First-principles data

amorphous Al2O3 on amorphous SiO2, added O atom (bonded to 2 Si at 1.66 to 1.98 Å and 1 Al at 1.91 Å; 0.4 Å into the amorphous SiO2 from the interface) at interstitial O (charge -2; 0.4 Å into the amorphous SiO2 from the interface) in a stack / HSE (remark: one small model of the interface; includes a wider rearrangement of the stack; atoms move off their sites; a lower structure may be missing) / ground-state IAO charge of O: -0.89 e
SiO₂ layer on the (11̄00) surface of GaN, O atom (bonded to 1 Si at 1.65 Å and 2 Ga at 1.91 to 2.19 Å; 4.8 Å from the defect's centre; 0.8 Å into the amorphous SiO2 from the interface) at an N vacancy (charge +3; 3.4 Å into the GaN from the interface) in a stack / HSE (remark: one small model of the interface) / ground-state IAO charge of O: -0.80 e
a-SiO₂/a-InGaZnO₄ stack, O atom (bonded to 2 Zn at 1.94 to 2.06 Å, 1 Ga at 1.97 Å and 1 In at 2.14 Å; 2.8 Å from the defect's centre; 3.4 Å into the amorphous InGaZnO4 from the interface) at an O vacancy with added N (charge -1; 0.9 Å into the amorphous InGaZnO4 from the interface) in a stack / HSE (remark: one small model of the interface) / ground-state IAO charge of O: -1.05 e
orthorhombic Hf₀.₅Zr₀.₅O₂(100) slab supported on non-crystalline SiO₂, O atom (bonded to 2 Hf at 2.06 to 2.15 Å and 1 Zr at 2.11 Å; 2.8 Å from the defect's centre; 2.0 Å into the orthorhombic Hf0.5Zr0.5O2 from the interface) at an O vacancy with added 2 F (charge +1; spin moment 1 μB; at the interface) in a stack / HSE (remark: one small model of the interface; the alloy is an ordered stand-in) / ground-state IAO charge of O: -0.80 e
HfO₂/SiO₂/Si(001), O atom (bonded to 2 Si at 1.65 to 1.66 Å with an angle of 142°; 5.8 Å from the defect's centre; 0.1 Å into the Si from the Si/SiO2 interface at the channel's upper face) at interstitial H (charge 0; spin moment 1 μB; 1.4 Å into the amorphous SiO2 from the Si/SiO2 interface at the channel's upper face) in a stack / HSE (remark: one small model of the interface) / ground-state IAO charge of O: -0.89 e
Al₂O₃ on arsenic-terminated (001) In₀.₅Ga₀.₅As, O atom (bonded to 3 Al at 1.76 to 1.87 Å; 3.2 Å from the defect's centre; 5.0 Å into the amorphous Al2O3 from the interface) at an O vacancy (charge 0; 2.8 Å into the amorphous Al2O3 from the interface) in a stack / HSE (remark: one small model of the interface; the alloy is an ordered stand-in) / ground-state IAO charge of O: -0.92 e
a-Al₂O₃/a-InGa₃Zn₂O₈ stack, O atom (bonded to 3 Al at 1.79 to 1.82 Å; 2.6 Å from the defect's centre; 5.3 Å into the amorphous Al2O3 from the other interface) at an O vacancy with added N (charge 0; spin moment 1 μB; 5.2 Å into the amorphous Al2O3 from the interface) in a stack / HSE (remark: one small model of the interface; includes a wider rearrangement of the stack) / ground-state IAO charge of O: -0.88 e
amorphous Al2O3 on β-Ga2O3(-201), O atom (bonded to 2 Al at 1.85 to 1.93 Å and 2 Ga at 2.09 to 2.23 Å; 2.7 Å from the defect's centre; 1.2 Å into the amorphous Al2O3 from the interface) at interstitial H (charge +1; 0.1 Å into the amorphous Al2O3 from the interface) in a stack / HSE (remark: one small model of the interface; the glass has partly ordered) / ground-state IAO charge of O: -0.81 e
4H-SiC(112̄0)/SiO₂ interface structure, O atom (bonded to 3 Si at 1.71 to 1.87 Å; 2.3 Å from the defect's centre; 0.5 Å into the 4H-SiC from the interface) at a Si vacancy (charge +1; spin moment 1 μB; 2.2 Å into the 4H-SiC from the interface) in a stack / HSE (remark: one small model of the interface; includes a wider rearrangement of the stack; atoms move off their sites) / ground-state IAO charge of O: -0.82 e
(001)Ge/GeO₂ structure, O atom (bonded to 2 Ge at 1.77 Å with an angle of 125°; 3.9 Å from the defect's centre; 5.0 Å into the amorphous GeO2 from the interface) at a Ge dangling bond (backed by three O) (charge 0; spin moment 1 μB; 3.6 Å into the amorphous GeO2 from the interface) in a stack / HSE (remark: one small model of the interface) / ground-state IAO charge of O: -0.83 e
a-Al₂O₃/a-InGaZnO₄ stack, O atom (bonded to 1 W at 1.82 Å, 1 Ga at 1.94 Å and 1 In at 2.40 Å; bonded to the added W; 2.5 Å into the amorphous InGaZnO4 from the interface) at W on Ga's site with added F (charge +2; at the interface) in a stack / HSE (remark: one small model of the interface; includes a wider rearrangement of the stack; atoms move off their sites) / ground-state IAO charge of O: -0.69 e
SiO₂/Si(111) (model 2), O atom (bonded to 2 Si at 1.61 to 1.66 Å with an angle of 140°; 3.8 Å from the defect's centre; at the interface) at a Si dangling bond (backed by three Si, a centre of the Pb family) (charge 0; spin moment 1 μB; 1.6 Å into the Si from the interface) in a stack / HSE (remark: one small model of the interface) / ground-state IAO charge of O: -0.90 e
a-HfO₂/a-In₃GaZn₂O₈ stack, O atom (bonded to 1 In at 2.02 Å and 2 Hf at 2.05 to 2.17 Å; 2.3 Å from the defect's centre; 0.3 Å into the amorphous In3GaZn2O8 from the interface) at an O vacancy (charge +2; 0.7 Å into the amorphous In3GaZn2O8 from the interface) in a stack / HSE (remark: one small model of the interface) / ground-state IAO charge of O: -0.80 e